First-principles data

transition-state theory on optB88-vdW//r²SCAN+rVV10 gives MoCl5 adsorbed on a full inhibitor layer of trimethoxy(propyl)silane (bound by Si(nPr)(OMe)3 + H* → SiC5H13O2* + CH4O; 1.6 per nm²), less one molecule per cell, on amorphous Ta2O5 with 4.7 OH per nm² (1.27 nm² cell) (remark: not checked against measurements; one patch of a glass that a learned potential made; the slab has a lower form; with estimated vibrations) an activation energy of non-dissociative desorption at 400 °C (Arrhenius) of 1.42 eV, a base-10 logarithm of the rate constant for desorption of the intact molecule in s⁻¹ at 250 °C of 4.0, a base-10 logarithm of the rate constant for desorption of the intact molecule in s⁻¹ at 400 °C of 7.1 and a base-10 logarithm of the rate constant for desorption of the intact molecule in s⁻¹ at 550 °C of 9.0.

transition-state theory on r²SCAN+rVV10 gives bis(ethylcyclopentadienyl)ruthenium adsorbed on a full inhibitor layer of phenol (bound by phenol → C6H5O* + H*; 1.7 per nm²), less one molecule per cell, on amorphous Si3N4 with 4.3 NH2 and 4.3 NH per nm² (1.16 nm² cell) (remark: not checked against measurements; one patch of a glass that a learned potential made; the slab has a lower form; with estimated vibrations) an activation energy of non-dissociative desorption at 250 °C (Arrhenius) of 1.09 eV, a log10 of the prefactor of molecular desorption in s⁻¹ at 250 °C of 18.2, a base-10 logarithm of the rate constant for desorption of the intact molecule in s⁻¹ at 150 °C of 5.3, a base-10 logarithm of the rate constant for desorption of the intact molecule in s⁻¹ at 250 °C of 7.8 and a base-10 logarithm of the rate constant for desorption of the intact molecule in s⁻¹ at 350 °C of 9.4.

transition-state theory on r²SCAN+rVV10 gives bis(cyclopentadienyl)dimethylhafnium adsorbed on wurtzite CoO(0001) with 5.7 bridging OH per nm² (a model of native cobalt oxide) (1.40 nm² cell) (remark: not checked against measurements) an activation energy of non-dissociative desorption at 250 °C (Arrhenius) of 0.74 eV, a log10 of the prefactor of molecular desorption in s⁻¹ at 250 °C of 17.6, a base-10 logarithm of the rate constant for desorption of the intact molecule in s⁻¹ at 150 °C of 8.7, a base-10 logarithm of the rate constant for desorption of the intact molecule in s⁻¹ at 250 °C of 10.4, a base-10 logarithm of the rate constant for desorption of the intact molecule in s⁻¹ at 350 °C of 11.5 and a base-10 logarithm of the rate constant for desorption of the intact molecule in s⁻¹ at 450 °C of 12.3.

transition-state theory on r²SCAN+rVV10 predicts that WCl5 adsorbed on a full inhibitor layer of acetylacetone (enol) (bound by Hacac + OH* → C5H7O2* + H2O; 3.6 per nm²), less one molecule per cell, on amorphous Al2O3 surface with an OH density of 7.2 nm⁻² (1.11 nm² cell) (remark: not checked against measurements; one patch of a glass that a learned potential made; the slab has a lower form; with estimated vibrations) has an activation energy of non-dissociative desorption at 400 °C (Arrhenius) of 1.30 eV, a base-10 logarithm of the rate constant for desorption of the intact molecule in s⁻¹ at 250 °C of 5.3, a base-10 logarithm of the rate constant for desorption of the intact molecule in s⁻¹ at 400 °C of 8.1 and a base-10 logarithm of the rate constant for desorption of the intact molecule in s⁻¹ at 550 °C of 9.9.

transition-state theory on r²SCAN+rVV10 predicts that bis(ethylcyclopentadienyl)ruthenium adsorbed on a full inhibitor layer of iodoethane (bound by EtI → C2H5* + I*; 1.7 per nm²) on pristine (100) surface of TiN (1.78 nm² cell) (remark: not checked against measurements; with estimated vibrations) has an activation energy of non-dissociative desorption at 250 °C (Arrhenius) of 1.70 eV, a log10 of the prefactor of molecular desorption in s⁻¹ at 250 °C of 17.8, a base-10 logarithm of the rate constant for desorption of the intact molecule in s⁻¹ at 150 °C of -2.5, a base-10 logarithm of the rate constant for desorption of the intact molecule in s⁻¹ at 250 °C of 1.4 and a base-10 logarithm of the rate constant for desorption of the intact molecule in s⁻¹ at 350 °C of 4.1.

transition-state theory on rev-vdW-DF2//r²SCAN+rVV10 predicts that bis(ethylcyclopentadienyl)ruthenium adsorbed on a full inhibitor layer of benzoic acid (bound by PhCOOH + OH* → C7H5O2* + H2O; 3.4 per nm²) on amorphous SiO2 with 4.1 OH per nm² (1.45 nm² cell) (remark: not checked against measurements; one patch of a glass that a learned potential made; the slab has a lower form; with estimated vibrations) has an activation energy of non-dissociative desorption at 250 °C (Arrhenius) of 0.58 eV, a base-10 logarithm of the rate constant for desorption of the intact molecule in s⁻¹ at 150 °C of 11.3 and a base-10 logarithm of the rate constant for desorption of the intact molecule in s⁻¹ at 250 °C of 12.7.

transition-state theory on HSE06-D3(BJ)//r²SCAN+rVV10 predicts that H2O adsorbed on a full inhibitor layer of pivalic acid (bound by tBuCOOH + OH* → C5H9O2* + H2O; 3.3 per nm²) on amorphous HfO2 surface with an OH density of 6.7 nm⁻² (1.19 nm² cell) (remark: r2SCAN+rVV10 missed its lab check on layers' densities and losses; includes a rearrangement of the surface; one patch of a glass that a learned potential made) has an activation energy of non-dissociative desorption at 250 °C (Arrhenius) of 0.76 eV, a base-10 logarithm of the rate constant for desorption of the intact molecule in s⁻¹ at 150 °C of 7.7, a base-10 logarithm of the rate constant for desorption of the intact molecule in s⁻¹ at 250 °C of 9.4, a base-10 logarithm of the rate constant for desorption of the intact molecule in s⁻¹ at 350 °C of 10.6 and a base-10 logarithm of the rate constant for desorption of the intact molecule in s⁻¹ at 450 °C of 11.4.

transition-state theory on rev-vdW-DF2//r²SCAN+rVV10 gives (cyclopentadienyl)indium adsorbed on a full inhibitor layer of aniline (bound by aniline → C6H6N* + ½ H2; 2.6 per nm²) on Mo (110), bare (1.54 nm² cell) (remark: not checked against measurements; with estimated vibrations) an activation energy of non-dissociative desorption at 250 °C (Arrhenius) of 0.38 eV, a base-10 logarithm of the rate constant for desorption of the intact molecule in s⁻¹ at 150 °C of 11.6, a base-10 logarithm of the rate constant for desorption of the intact molecule in s⁻¹ at 250 °C of 12.5 and a base-10 logarithm of the rate constant for desorption of the intact molecule in s⁻¹ at 350 °C of 13.0.

transition-state theory on r²SCAN+rVV10 predicts that bis(ethylcyclopentadienyl)manganese adsorbed on Ru (0001), bare (1.01 nm² cell) (remark: crowded by its periodic images; the adsorbed molecule has a nearly broken bond; the gas's spin state is unsure) has an activation energy of non-dissociative desorption at 250 °C (Arrhenius) of 4.61 eV, a log10 of the prefactor of molecular desorption in s⁻¹ at 250 °C of 21.7, a base-10 logarithm of the rate constant for desorption of the intact molecule in s⁻¹ at 150 °C of -33.2, a base-10 logarithm of the rate constant for desorption of the intact molecule in s⁻¹ at 250 °C of -22.7, a base-10 logarithm of the rate constant for desorption of the intact molecule in s⁻¹ at 350 °C of -15.6 and a base-10 logarithm of the rate constant for desorption of the intact molecule in s⁻¹ at 450 °C of -10.5.

transition-state theory on r²SCAN+rVV10 gives tetrakis(dimethylamido)hafnium adsorbed on a full inhibitor layer of pyridine (bound by pyridine → C5H4N* + ½ H2; 4.2 per nm²), less one molecule per cell, on Pt (111), bare (1.67 nm² cell) (remark: not checked against measurements; with estimated vibrations) an activation energy of non-dissociative desorption at 250 °C (Arrhenius) of 0.87 eV, a log10 of the prefactor of molecular desorption in s⁻¹ at 250 °C of 19.1, a base-10 logarithm of the rate constant for desorption of the intact molecule in s⁻¹ at 150 °C of 8.8, a base-10 logarithm of the rate constant for desorption of the intact molecule in s⁻¹ at 250 °C of 10.8 and a base-10 logarithm of the rate constant for desorption of the intact molecule in s⁻¹ at 350 °C of 12.1.

transition-state theory on optB88-vdW//r²SCAN+rVV10 predicts that bis(ethylcyclopentadienyl)ruthenium adsorbed on dimerized (100) face of Si0.5Ge0.5 (2×1 reconstruction, every dimer atom singly H-terminated) (1.22 nm² cell) (remark: not checked against measurements; one random arrangement of the alloy) has an activation energy of non-dissociative desorption at 250 °C (Arrhenius) of 0.75 eV, a base-10 logarithm of the rate constant for desorption of the intact molecule in s⁻¹ at 150 °C of 8.3, a base-10 logarithm of the rate constant for desorption of the intact molecule in s⁻¹ at 250 °C of 10.0, a base-10 logarithm of the rate constant for desorption of the intact molecule in s⁻¹ at 350 °C of 11.1 and a base-10 logarithm of the rate constant for desorption of the intact molecule in s⁻¹ at 450 °C of 11.9.

transition-state theory on optB88-vdW//r²SCAN+rVV10 predicts that AlCl3 adsorbed on a full inhibitor layer of aniline (bound by aniline → C6H6N* + ½ H2; 2.7 per nm²) on bare W(110) (1.48 nm² cell) (remark: not checked against measurements; with estimated vibrations) has an activation energy of non-dissociative desorption at 250 °C (Arrhenius) of 1.63 eV, a base-10 logarithm of the rate constant for desorption of the intact molecule in s⁻¹ at 150 °C of -2.8, a base-10 logarithm of the rate constant for desorption of the intact molecule in s⁻¹ at 250 °C of 1.0 and a base-10 logarithm of the rate constant for desorption of the intact molecule in s⁻¹ at 350 °C of 3.5.

transition-state theory on optB88-vdW//r²SCAN+rVV10 gives Si(NCO)4 adsorbed on Cu (111), bare (0.88 nm² cell) (remark: not checked against measurements) an activation energy of non-dissociative desorption at 250 °C (Arrhenius) of 0.64 eV, a base-10 logarithm of the rate constant for desorption of the intact molecule in s⁻¹ at 150 °C of 9.7, a base-10 logarithm of the rate constant for desorption of the intact molecule in s⁻¹ at 250 °C of 11.2, a base-10 logarithm of the rate constant for desorption of the intact molecule in s⁻¹ at 350 °C of 12.2 and a base-10 logarithm of the rate constant for desorption of the intact molecule in s⁻¹ at 450 °C of 12.9.

transition-state theory on rev-vdW-DF2//r²SCAN+rVV10 predicts that MoOCl4 adsorbed on amorphous InGaZnO4 surface with an OH density of 6.9 nm⁻² (1.16 nm² cell) (remark: not checked against measurements; includes a rearrangement of the surface; one patch of a glass that a learned potential made; the adsorbed molecule has a nearly broken bond; the slab has a lower form) has an activation energy of non-dissociative desorption at 250 °C (Arrhenius) of 2.10 eV, a base-10 logarithm of the rate constant for desorption of the intact molecule in s⁻¹ at 150 °C of -7.4, a base-10 logarithm of the rate constant for desorption of the intact molecule in s⁻¹ at 250 °C of -2.6, a base-10 logarithm of the rate constant for desorption of the intact molecule in s⁻¹ at 350 °C of 0.7 and a base-10 logarithm of the rate constant for desorption of the intact molecule in s⁻¹ at 450 °C of 3.0.

transition-state theory on r²SCAN+rVV10 predicts that bis(cyclopentadienyl)ruthenium adsorbed on bare NiSi(010), in the setting Pnma, whose b is the shortest axis (1.13 nm² cell) (remark: not checked against measurements; the adsorbed molecule has a nearly broken bond; the slab has a lower form) has an activation energy of non-dissociative desorption at 250 °C (Arrhenius) of 2.27 eV, a log10 of the prefactor of molecular desorption in s⁻¹ at 250 °C of 17.3, a base-10 logarithm of the rate constant for desorption of the intact molecule in s⁻¹ at 150 °C of -9.7, a base-10 logarithm of the rate constant for desorption of the intact molecule in s⁻¹ at 250 °C of -4.6, a base-10 logarithm of the rate constant for desorption of the intact molecule in s⁻¹ at 350 °C of -1.1 and a base-10 logarithm of the rate constant for desorption of the intact molecule in s⁻¹ at 450 °C of 1.4.

transition-state theory on rev-vdW-DF2//r²SCAN+rVV10 gives MoCl5 adsorbed on a full inhibitor layer of trimethoxy(propyl)silane (bound by Si(nPr)(OMe)3 + H* → SiC5H13O2* + CH4O; 2.0 per nm²), less one molecule per cell, on amorphous WO3 with an OH density of 4.1 nm⁻², as a model of native W oxide (1.46 nm² cell) (remark: not checked against measurements; one patch of a glass that a learned potential made; with estimated vibrations) an activation energy of non-dissociative desorption at 400 °C (Arrhenius) of 0.75 eV, a base-10 logarithm of the rate constant for desorption of the intact molecule in s⁻¹ at 250 °C of 10.0, a base-10 logarithm of the rate constant for desorption of the intact molecule in s⁻¹ at 400 °C of 11.6 and a base-10 logarithm of the rate constant for desorption of the intact molecule in s⁻¹ at 550 °C of 12.6.

transition-state theory on rev-vdW-DF2//r²SCAN+rVV10 gives trimethoxy(propyl)silane adsorbed on bare cubic TaN(100), distorted (1.54 nm² cell) (remark: not checked against measurements; a structure isn't fully relaxed; its electronic state is in doubt; the ideal slab's distortion is peculiar to this cell) an activation energy of non-dissociative desorption at 250 °C (Arrhenius) of 2.72 eV, a base-10 logarithm of the rate constant for desorption of the intact molecule in s⁻¹ at 150 °C of -10.6, a base-10 logarithm of the rate constant for desorption of the intact molecule in s⁻¹ at 250 °C of -4.4, a base-10 logarithm of the rate constant for desorption of the intact molecule in s⁻¹ at 350 °C of -0.2 and a base-10 logarithm of the rate constant for desorption of the intact molecule in s⁻¹ at 450 °C of 2.8.

transition-state theory on HSE06-D3(BJ)//r²SCAN+rVV10 predicts that (cyclopentadienyl)tris(dimethylamido)hafnium adsorbed on hydroxylated h-La2O3(0001) with 10.0 OH nm⁻² (1.20 nm² cell) (remark: not checked against measurements; includes a rearrangement of the surface; the slab has a lower form; the surface has many forms, and lower ones may exist) has an activation energy of non-dissociative desorption at 250 °C (Arrhenius) of 1.53 eV, a base-10 logarithm of the rate constant for desorption of the intact molecule in s⁻¹ at 150 °C of 4.7, a base-10 logarithm of the rate constant for desorption of the intact molecule in s⁻¹ at 250 °C of 8.2, a base-10 logarithm of the rate constant for desorption of the intact molecule in s⁻¹ at 350 °C of 10.6 and a base-10 logarithm of the rate constant for desorption of the intact molecule in s⁻¹ at 450 °C of 12.3.

transition-state theory on rev-vdW-DF2//r²SCAN+rVV10 predicts that bis(ethylcyclopentadienyl)ruthenium adsorbed on GaN(0001) with 75% of the surface Ga atoms bearing OH and 25% bearing H2O (1.05 nm² cell) (remark: not checked against measurements; the polar slab has an unscreened field; the slab has a lower form) has an activation energy of non-dissociative desorption at 250 °C (Arrhenius) of 0.56 eV, a base-10 logarithm of the rate constant for desorption of the intact molecule in s⁻¹ at 150 °C of 10.9, a base-10 logarithm of the rate constant for desorption of the intact molecule in s⁻¹ at 250 °C of 12.2 and a base-10 logarithm of the rate constant for desorption of the intact molecule in s⁻¹ at 350 °C of 13.0.

transition-state theory on optB88-vdW//r²SCAN+rVV10 gives MoO2Cl2 adsorbed on a full inhibitor layer of (dimethylamino)trimethylsilane (bound by SiMe3(NMe2) → SiC4H12N* + CH3*; 1.1 per nm²) on clean WC(0001) (W-terminated) (0.88 nm² cell) (remark: not checked against measurements; with estimated vibrations) an activation energy of non-dissociative desorption at 400 °C (Arrhenius) of 3.53 eV, a base-10 logarithm of the rate constant for desorption of the intact molecule in s⁻¹ at 250 °C of -15.6, a base-10 logarithm of the rate constant for desorption of the intact molecule in s⁻¹ at 400 °C of -8.0 and a base-10 logarithm of the rate constant for desorption of the intact molecule in s⁻¹ at 550 °C of -3.2.